Simulation summary

Calculations on tetragonal HfAl3 in I4/mmm (stoichiometric compound, Al3Ti-type (D0_22) structure) with PBEsol + transition-state theory with r2SCAN vibrations (remark: the same calculation in r2SCAN missed its lab check on diffusion in compounds; a lower path may exist) yield an E_a(D_f.u., ⊥ c, 300 °C) for net transport of whole formula units, non-tracer of 3.62 eV, a base-10 logarithm of the in-plane (basal) formula-unit diffusion coefficient for net, non-tracer transport, in cm²/s, at 100 °C of -51.3, a base-10 logarithm of the in-plane (basal) formula-unit diffusion coefficient for net, non-tracer transport, in cm²/s, at 300 °C of -34.2 and a base-10 logarithm of the in-plane (basal) formula-unit diffusion coefficient for net, non-tracer transport, in cm²/s, at 400 °C of -29.5.